| Formula | Space group | Case | Functional | Result |
|---|---|---|---|---|
| Zr₃GaN | No. 63 | H on the N site, on 1 of 6 sublattice sites | PBEsol | DOS near EF (about ±0.4 eV) 0.677 states/eV per atom |
| ZrTaCo₄ | No. 216 | - | vdW-DF-cx | DOS near EF (about ±0.4 eV) 1.441 states/eV per atom; spin polarisation in the vicinity of the Fermi level -2.00 %; max. atomic spin moment ms 0.049 μB |
| Y₉In₃N₂ | No. 164 | Pb on the In site (site 2 of 2), on 1 of 6 sublattice sites | r2SCAN+rVV10 | DOS near EF (about ±0.4 eV) 0.716 states/eV per atom |
| Cu₃AsS₄ | No. 215 | - | BEEF-vdW | DOS near EF (about ±0.4 eV) 0.388 states/eV per atom |
| Au₉AgIn₂ | No. 123 | - | PBEsol | DOS near EF (about ±0.4 eV) 0.317 states/eV per atom |
| Y2TaPt9 | P4/mmm | neutral Pt vacancy (site 2 of 4), 24-atom cell | HSEsol | DOS near EF (about ±0.4 eV) 0.288 states/eV per atom |
| Pd₂Au₂Cu | No. 12 | Cd on the Pd site (next to 7 Au, 3 Cu and 2 Pd), doped with 8.33% cadmium | HSE03 | DOS near EF (about ±0.4 eV) 0.286 states/eV per atom |
| TaRh6Pt5 | Cmmm | Ag substituting for Pt (site 2 of 3), 1 in 15 | vdW-DF-C09 | DOS near EF (about ±0.4 eV) 1.160 states/eV per atom |
| TiNi₂Al | No. 194 | Zn on the Al site, on 1 of 8 sublattice sites | HSE06 | DOS near EF (about ±0.4 eV) 0.509 states/eV per atom |
| HfIrPtNi | No. 47 | Fe on the Pt site, on 1 of 8 sublattice sites | r²SCAN | DOS near EF (about ±0.4 eV) 0.440 states/eV per atom; spin polarisation in the vicinity of the Fermi level -36.18 %; net spin magnetic moment per cell 7.198 μB; max. atomic spin moment ms 2.826 μB |
| Sr4BiP2 | I-42d | - | HSE06 | DOS near EF (about ±0.4 eV) 0.628 states/eV per atom; isotropic shear modulus μ (Hill approximation) 10.91 GPa; Young's modulus (Voigt–Reuss–Hill average) 29.51 GPa; stiffness matrix element C11 60.81 GPa; stiffness matrix element C12 23.39 GPa; stiffness matrix element C13 12.81 GPa |
| Ba₆O₅F | No. 12 | Se on the O site (site 2 of 3), on 1 of 15 sublattice sites | HSE06 | DOS near EF (about ±0.4 eV) 0.180 states/eV per atom |
| TiTaC | No. 160 | Sn on the Ta site (site 1 of 2), on 1 of 8 sublattice sites | HSE06 | DOS near EF (about ±0.4 eV) 0.446 states/eV per atom |
| SrRh₂B₂N | No. 139 | neutral vacant B site, supercell of 30 atoms | HSE06 | DOS near EF (about ±0.4 eV) 0.286 states/eV per atom |
| La₂CuSn₄ | No. 6 | - | PBEsol | DOS near EF (about ±0.4 eV) 0.350 states/eV per atom |
| TiTaCo2Al4 | P4mm | - | r²SCAN | DOS near EF (about ±0.4 eV) 0.620 states/eV per atom |
| Sc₃Bi₂Se | No. 12 | neutral vacant Bi site (site 3 of 3), supercell of 36 atoms | HISS | DOS near EF (about ±0.4 eV) 0.365 states/eV per atom |
| Ir₄Ni | No. 12 | Mn on the Ir site, on 1 of 24 sublattice sites | HSEsol | DOS near EF (about ±0.4 eV) 0.593 states/eV per atom; spin polarisation in the vicinity of the Fermi level -8.00 %; net spin magnetic moment per cell 12.61 μB; max. atomic spin moment ms 3.880 μB |
| Ti5Zn4Al | P4/mmm | - | PBEsol | DOS near EF (about ±0.4 eV) 0.966 states/eV per atom; max. atomic spin moment ms 0.000 μB |
| Ti2O3 | Immm | Zr substituting for Ti, 12.5% Zr | r2SCAN+SOC | DOS near EF (about ±0.4 eV) 0.478 states/eV per atom |
| Nb2VRu6Zn3 | Immm | - | LDA (VWN) | DOS near EF (about ±0.4 eV) 0.819 states/eV per atom |
| Pt₃Cu₂Al₃ | No. 99 | neutral Pt on the Al site (next to 6 Al, 4 Cu and 2 Pt), supercell of 32 atoms | PBEsol | DOS near EF (about ±0.4 eV) 0.376 states/eV per atom |
| BaPtBiO₆ | No. 149 | neutral Pt self-interstitial, supercell of 27 atoms | optB86b-vdW | DOS near EF (about ±0.4 eV) 0.297 states/eV per atom |
| Hf₂Se₃Te | No. 12 | neutral interstitial O atom, supercell of 24 atoms | PBEsol | DOS near EF (about ±0.4 eV) 0.114 states/eV per atom |
| Bi4As3 | R-3m | neutral As interstitial, 28-atom cell | r2SCAN+D4+SOC | DOS near EF (about ±0.4 eV) 0.451 states/eV per atom |
| diplatinum silicide | No. 157 | Mg on the Si site (site 1 of 2), on 1 of 9 sublattice sites | PBEsol | DOS near EF (about ±0.4 eV) 0.298 states/eV per atom |
| Sc₅RuNi₂ | No. 140 | neutral interstitial N atom, supercell of 32 atoms | vdW-DF3-opt1 | DOS near EF (about ±0.4 eV) 0.900 states/eV per atom |
| Hf₄CuZn | No. 124 | neutral Zn on the Hf site, supercell of 24 atoms | PBEsol | DOS near EF (about ±0.4 eV) 1.001 states/eV per atom |
| CoNiAs | P-62m | - | LDA | DOS near EF (about ±0.4 eV) 0.911 states/eV per atom |
| CaMgAl₄ | No. 216 | neutral vacant Al site, supercell of 48 atoms | PBEsol | DOS near EF (about ±0.4 eV) 0.523 states/eV per atom |
| Zr₂PdAu₃ | No. 99 | Ni on the Pd site, on 1 of 4 sublattice sites | r2SCAN-L | DOS near EF (about ±0.4 eV) 0.438 states/eV per atom |
| Ti4GaGe7 | C2 | Al substituting for Ge (site 1 of 5), 1 in 28 | WC | DOS near EF (about ±0.4 eV) 0.313 states/eV per atom |